We ran rSCAN on CoAgNi in P3m1, No. 156 (remark: doubtful) and found that its net magnetic moment μ is 0.00 Bohr magnetons per atom. When La2FeGaO6 in R-3, No. 148 is calculated with PBE, the net magnetic moment μ is 0.50 Bohr magnetons per atom.